First-principles data

K3NaVBr6 (R-3m) by r2SCAN+U+rVV10 shifted to the HSE06 gap => photon energy hν at the 1 per micron onset of direct absorption 4.94 eV, calculated absorption threshold measured from the band-gap energy 1.12 eV, photon energy hν at the 10 per micron onset of direct absorption 5.67 eV, absorption coefficient at 589 nm from direct transitions 0.00 per μm, limiting efficiency of a 0.5-micrometre-thick solar cell based on the direct absorption spectrum 0.0 %
SrCo2(HAsO4)(AsO4)(OH)·H2O (P2_1/c) by r2SCAN+U shifted to the HSE06 gap => photon energy hν at the 1 per micron onset of direct absorption 4.81 eV, calculated absorption threshold measured from the band-gap energy 0.57 eV, photon energy hν at the 10 per micron onset of direct absorption 5.98 eV, absorption coefficient at 589 nm from direct transitions 0.00 per μm, limiting efficiency of a 0.5-micrometre-thick solar cell based on the direct absorption spectrum 0.0 %
NaCaVF6 (P4_2nm) by r2SCAN+U shifted to the HSE06 gap => photon energy hν at the 1 per micron onset of direct absorption 7.21 eV, calculated absorption threshold measured from the band-gap energy 3.51 eV, photon energy hν at the 10 per micron onset of direct absorption 7.51 eV, absorption coefficient at 589 nm from direct transitions 0.00 per μm, limiting efficiency of a 0.5-micrometre-thick solar cell based on the direct absorption spectrum 0.1 %
In2SiF6 (Fmmm) by r2SCAN+rVV10 shifted to the HSE06 gap => photon energy hν at the 1 per micron onset of direct absorption 3.77 eV, calculated absorption threshold measured from the band-gap energy 0.75 eV, photon energy hν at the 10 per micron onset of direct absorption 3.77 eV, absorption coefficient at 589 nm from direct transitions 0.00 per μm, limiting efficiency of a 0.5-micrometre-thick solar cell based on the direct absorption spectrum 0.3 %
C13H13NOSe (P-1) by r2SCAN+rVV10 shifted to the HSE06 gap => photon energy hν at the 1 per micron onset of direct absorption 3.28 eV, calculated absorption threshold measured from the band-gap energy 0.08 eV, photon energy hν at the 10 per micron onset of direct absorption 3.34 eV, absorption coefficient at 589 nm from direct transitions 0.00 per μm, limiting efficiency of a 0.5-micrometre-thick solar cell based on the direct absorption spectrum 2.4 %
octalithium stannate (R-3) by r2SCAN shifted to the HSE06 gap => photon energy hν at the 1 per micron onset of direct absorption 5.96 eV, calculated absorption threshold measured from the band-gap energy 0.05 eV, photon energy hν at the 10 per micron onset of direct absorption 6.33 eV, absorption coefficient at 589 nm from direct transitions 0.00 per μm, limiting efficiency of a 0.5-micrometre-thick solar cell based on the direct absorption spectrum 0.0 %
SrCaI4 (P2/m) by r2SCAN+rVV10 shifted to the HSE06 gap => photon energy hν at the 1 per micron onset of direct absorption 5.27 eV, calculated absorption threshold measured from the band-gap energy 0.76 eV, photon energy hν at the 10 per micron onset of direct absorption 5.41 eV, absorption coefficient at 589 nm from direct transitions 0.00 per μm, limiting efficiency of a 0.5-micrometre-thick solar cell based on the direct absorption spectrum 0.0 %
Sr2CrO3Br (P4/nmm) by r2SCAN+U+rVV10 shifted to the HSE06 gap => photon energy hν at the 1 per micron onset of direct absorption 3.85 eV, calculated absorption threshold measured from the band-gap energy 0.11 eV, photon energy hν at the 10 per micron onset of direct absorption 5.47 eV, absorption coefficient at 589 nm from direct transitions 0.00 per μm, limiting efficiency of a 0.5-micrometre-thick solar cell based on the direct absorption spectrum 0.1 %
CsY(BH4)4 (I4_1/a) by r2SCAN shifted to the HSE06 gap => photon energy hν at the 1 per micron onset of direct absorption 7.42 eV, calculated absorption threshold measured from the band-gap energy 0.02 eV, photon energy hν at the 10 per micron onset of direct absorption 7.53 eV, absorption coefficient at 589 nm from direct transitions 0.00 per μm, limiting efficiency of a 0.5-micrometre-thick solar cell based on the direct absorption spectrum 0.0 %
Cs3UCl6 (P2_1/c) by r2SCAN+U shifted to the HSE06 gap => photon energy hν at the 1 per micron onset of direct absorption 3.17 eV, calculated absorption threshold measured from the band-gap energy 0.23 eV, photon energy hν at the 10 per micron onset of direct absorption 3.31 eV, absorption coefficient at 589 nm from direct transitions 0.00 per μm, limiting efficiency of a 0.5-micrometre-thick solar cell based on the direct absorption spectrum 2.2 %
Na2CoH2F8 (C2/m) by r2SCAN+U shifted to the HSE06 gap => photon energy hν at the 1 per micron onset of direct absorption 4.55 eV, calculated absorption threshold measured from the band-gap energy 0.72 eV, photon energy hν at the 10 per micron onset of direct absorption 4.67 eV, absorption coefficient at 589 nm from direct transitions 0.00 per μm, limiting efficiency of a 0.5-micrometre-thick solar cell based on the direct absorption spectrum 0.0 %
MnICl (P2_1/m) by r2SCAN+U+rVV10 shifted to the HSE06 gap => photon energy hν at the 1 per micron onset of direct absorption 4.16 eV, calculated absorption threshold measured from the band-gap energy 0.52 eV, photon energy hν at the 10 per micron onset of direct absorption 4.48 eV, absorption coefficient at 589 nm from direct transitions 0.00 per μm, limiting efficiency of a 0.5-micrometre-thick solar cell based on the direct absorption spectrum 0.0 %
MgTi2O2(PO4)2 (P2_1/c) by r2SCAN shifted to the HSE06 gap => photon energy hν at the 1 per micron onset of direct absorption 5.19 eV, calculated absorption threshold measured from the band-gap energy 0.12 eV, photon energy hν at the 10 per micron onset of direct absorption 5.45 eV, absorption coefficient at 589 nm from direct transitions 0.00 per μm, limiting efficiency of a 0.5-micrometre-thick solar cell based on the direct absorption spectrum 0.0 %
MgCoSi2O6 (Pbca) by r2SCAN+U shifted to the HSE06 gap => photon energy hν at the 1 per micron onset of direct absorption 4.97 eV, calculated absorption threshold measured from the band-gap energy 0.06 eV, photon energy hν at the 10 per micron onset of direct absorption 6.62 eV, absorption coefficient at 589 nm from direct transitions 0.00 per μm, limiting efficiency of a 0.5-micrometre-thick solar cell based on the direct absorption spectrum 0.0 %
Li4Mn3V(PO4)4 (Pm) by r2SCAN+U shifted to the HSE06 gap => photon energy hν at the 1 per micron onset of direct absorption 4.43 eV, calculated absorption threshold measured from the band-gap energy 0.77 eV, photon energy hν at the 10 per micron onset of direct absorption 7.41 eV, absorption coefficient at 589 nm from direct transitions 0.00 per μm, limiting efficiency of a 0.5-micrometre-thick solar cell based on the direct absorption spectrum 0.0 %
Sm(OH)2Cl (Pnma) by r2SCAN shifted to the HSE06 gap (remark: 4f levels left out) => photon energy hν at the 1 per micron onset of direct absorption 6.85 eV, calculated absorption threshold measured from the band-gap energy 0.67 eV, photon energy hν at the 10 per micron onset of direct absorption 7.19 eV, absorption coefficient at 589 nm from direct transitions 0.00 per μm, limiting efficiency of a 0.5-micrometre-thick solar cell based on the direct absorption spectrum 0.0 %
Al2GeO4F2 (Pnma) by r2SCAN shifted to the HSE06 gap => photon energy hν at the 1 per micron onset of direct absorption 6.96 eV, calculated absorption threshold measured from the band-gap energy 0.49 eV, photon energy hν at the 10 per micron onset of direct absorption 7.65 eV, absorption coefficient at 589 nm from direct transitions 0.00 per μm, limiting efficiency of a 0.5-micrometre-thick solar cell based on the direct absorption spectrum 0.0 %
Pb3ZrF10 (Cmcm) by r2SCAN shifted to the HSE06 gap => photon energy hν at the 1 per micron onset of direct absorption 6.26 eV, calculated absorption threshold measured from the band-gap energy 0.12 eV, photon energy hν at the 10 per micron onset of direct absorption 6.50 eV, absorption coefficient at 589 nm from direct transitions 0.00 per μm, limiting efficiency of a 0.5-micrometre-thick solar cell based on the direct absorption spectrum 0.0 %
NaCa3SbO6 (R-3c) by r2SCAN shifted to the HSE06 gap => photon energy hν at the 1 per micron onset of direct absorption 5.58 eV, calculated absorption threshold measured from the band-gap energy 0.44 eV, photon energy hν at the 10 per micron onset of direct absorption 6.23 eV, absorption coefficient at 589 nm from direct transitions 0.00 per μm, limiting efficiency of a 0.5-micrometre-thick solar cell based on the direct absorption spectrum 0.0 %
C15H12BrN3O (P2_1) by r2SCAN+rVV10 shifted to the HSE06 gap => photon energy hν at the 1 per micron onset of direct absorption 3.94 eV, calculated absorption threshold measured from the band-gap energy 0.18 eV, photon energy hν at the 10 per micron onset of direct absorption 4.27 eV, absorption coefficient at 589 nm from direct transitions 0.00 per μm, limiting efficiency of a 0.5-micrometre-thick solar cell based on the direct absorption spectrum 0.1 %
NaCuO (I4/mmm) by r2SCAN shifted to the HSE06 gap => photon energy hν at the 1 per micron onset of direct absorption 2.82 eV, calculated absorption threshold measured from the band-gap energy 0.13 eV, photon energy hν at the 10 per micron onset of direct absorption 4.01 eV, absorption coefficient at 589 nm from direct transitions 0.00 per μm, limiting efficiency of a 0.5-micrometre-thick solar cell based on the direct absorption spectrum 6.4 %
SrMgCdBr6 (P-31c) by r2SCAN+rVV10 shifted to the HSE06 gap => photon energy hν at the 1 per micron onset of direct absorption 4.74 eV, calculated absorption threshold measured from the band-gap energy 0.05 eV, photon energy hν at the 10 per micron onset of direct absorption 5.18 eV, absorption coefficient at 589 nm from direct transitions 0.00 per μm, limiting efficiency of a 0.5-micrometre-thick solar cell based on the direct absorption spectrum 0.0 %
MnInF3 (Ama2) by r2SCAN+U shifted to the HSE06 gap => photon energy hν at the 1 per micron onset of direct absorption 3.59 eV, calculated absorption threshold measured from the band-gap energy 0.56 eV, photon energy hν at the 10 per micron onset of direct absorption 3.75 eV, absorption coefficient at 589 nm from direct transitions 0.00 per μm, limiting efficiency of a 0.5-micrometre-thick solar cell based on the direct absorption spectrum 0.9 %
BiSnF7 (P2_1/c) by r2SCAN shifted to the HSE06 gap + SOC => photon energy hν at the 1 per micron onset of direct absorption 5.12 eV, calculated absorption threshold measured from the band-gap energy 0.09 eV, photon energy hν at the 10 per micron onset of direct absorption 5.52 eV, absorption coefficient at 589 nm from direct transitions 0.00 per μm, limiting efficiency of a 0.5-micrometre-thick solar cell based on the direct absorption spectrum 0.0 %